DFT results

[MoO2Cl2(H2O)2](aq) (octahedrally coordinated, singlet spin state) was studied in B3LYP-D4/C-PCM with 12 explicit outer waters, where its mean bond length from Mo to Cl equals 2.390 Å, its mean bond length from Mo to oxo equals 1.694 Å, its mean bond length from Mo to water equals 2.271 Å, its number of hydrogen bonds donated to the outer waters equals 4 and its number of hydrogen bonds accepted from the outer waters equals 3.